Computed values

| compound | system | theory | remark | isotropic N-14 hyperfine coupling constant of the atom with the largest spin density, charge state +1 [MHz] |
|---|---|---|---|---|
| an O vacancy with 2 N in place of 2 O beside it near the interface of amorphous Al2O3 on amorphous InGaZnO4 | 0.7 Å into the amorphous InGaZnO4 from interface 2 | HSE06 | one site in one model; the defect moves or rebonds away from this site; this method missed its lab check | 34.0 |